First-principles data

We ran PET-OMat-S (machine-learned potential) on W₃Ta₃Co₇ (space group R3m) and found that its elastic tensor component C44 is 86.67 GPa, its νH is 0.300, its longitudinal wave velocity of the polycrystalline aggregate is 5.102 km/s, its polycrystalline shear wave velocity is 2.729 km/s and its Debye temperature from elastic constants is 383.8 K.
When GeSb₂Te₄ (space group R3m) is calculated with LDA, the enthalpy of formation is -0.10 eV/atom. Measurements on GeSb2Te4 (layered tetradymite-like, R-3m) find a formation enthalpy of -79.14 kJ/mol (298 K, silver-saturated, extrapolated from 455-505 K, EMF of galvanic cells).
When a 2D sheet of Ge₂PBr (-2% biaxial strain in its plane) is calculated with LDA, the strain energy per atom is 5.382 meV atom⁻¹ and the mean in-plane stress (σxx + σyy)/2 (negative in compression) is -2.223 N/m.
We ran LAK on GaY₂N₃ (space group P3m1) and found that its me* is 0.32 m_e.